DFT results

| compound | space group | system | functional | remark | defect–dislocation binding energy at EF = EV + 0.18 eV, positive for attraction [eV] | defect–dislocation binding energy at EF = EV + 0.88 eV, positive for attraction [eV] |
|---|---|---|---|---|---|---|
| GaAs | F-43m | Cu on Ga's site at the Ga core of the 30° Shockley partial, Burgers vector 1/6⟨112⟩, line along ⟨110⟩, glide plane (111), core structure: glide set, with its core atoms paired along the line, one defect per 16.0 Å of line | DFT-r2SCAN | this method missed its lab check in Si | 1.13 | -0.06 |